Computed values

[r2SCAN on HSE06 geometries] wurtzite GaN in P63mc, F on N's site next to Mn on Ga's site, charge +2, spin 2, about Cs symmetry, nucleus: Ga with 4 N at 1.94 to 1.97 Å, 3.3 Å from the atom with the most spin (remark: the isotropic part lacks core polarization; in a test radical the isotropic part was over 25% off the all-electron value): isotropic ⁶⁹Ga hyperfine coupling a = 20.3 MHz, axial ⁶⁹Ga hyperfine coupling b (A∥ = a + 2b) = 1.15 MHz